Calculated properties

With r2SCAN+rVV10, we obtain for SiF2 adsorbed on Ru(0001), with a full layer of H in fcc hollows (coverage 0.99 per nm², intact) (remark: a bond of the surface opens) a Q_Bader(adsorbate), net of 0.66 e and an adsorbate-induced work function change of 0.30 eV.

Calculations on H2O on the (101) surface of α-cristobalite SiO2 carrying 4.9 Si–CH3 groups per nm² (molecular adsorption, coverage 0.61 nm⁻²) with r2SCAN+rVV10 yield a Q_Bader(adsorbate), net of -0.01 e and an E_vac(after adsorption) − E_vac(before adsorption) of 0.29 eV.

Calculations on Al_ad on Mo(111) with rev-vdW-DF2 yield an adsorbate net charge from Bader charge analysis of 0.37 e, a ΔΦ_ads at an area of 1.2 nm² per adsorbate of 0.06 eV and an upper end of the adsorbate's harmonic vibrational spectrum of 267 1/cm.

Calculations on RhCl2 on the (211) surface of rhodium precovered with 5.6 CO species per nm² (1.07 nm² of surface per periodic cell) with rev-vdW-DF2 yield an adsorbate net charge from Bader charge analysis of -0.42 e, a change in work function due to adsorption of -0.04 eV and an upper end of the adsorbate's harmonic vibrational spectrum of 216 1/cm.